VS (P63/mmc), (11-20) surface by DFT (r2SCAN) => energy of nitrogen adsorption with the regularized-restored SCAN (r²SCAN) functional -0.08 eV
Ac5RuS4 (I4/m), (001) surface by DFT (r2SCAN) => energy of nitrogen adsorption with the regularized-restored SCAN (r²SCAN) functional -1.22 eV
monoclinic UHf$_{3}$C$_{4}$ (C2/m, no. 12), (001) slab by DFT (r2SCAN) => energy of nitrogen adsorption with the regularized-restored SCAN (r²SCAN) functional -1.15 eV
tetragonal Co$_{5}$ZnGa$_{4}$ (P4/mmm, no. 123), (001) slab, slab: large by DFT (r2SCAN) => energy of nitrogen adsorption with the regularized-restored SCAN (r²SCAN) functional -0.30 eV, energy of oxygen adsorption with the regularized-restored SCAN (r²SCAN) functional -0.11 eV, nitrogen adsorption energy minus oxygen adsorption energy with the r2SCAN meta-GGA functional -0.19 eV
orthorhombic Ni$_{4}$B$_{3}$, (013) slab, slab: large by DFT (r2SCAN) => energy of nitrogen adsorption with the regularized-restored SCAN (r²SCAN) functional -0.82 eV, energy of oxygen adsorption with the regularized-restored SCAN (r²SCAN) functional -0.82 eV, nitrogen adsorption energy minus oxygen adsorption energy with the r2SCAN meta-GGA functional -0.01 eV
orthorhombic V$_{2}$Mn$_{7}$Rh$_{2}$Ir$_{8}$ (Immm, no. 71), (001) slab, slab: large by DFT (r2SCAN) => energy of nitrogen adsorption with the regularized-restored SCAN (r²SCAN) functional -1.18 eV, energy of oxygen adsorption with the regularized-restored SCAN (r²SCAN) functional -0.55 eV, nitrogen adsorption energy minus oxygen adsorption energy with the r2SCAN meta-GGA functional -0.64 eV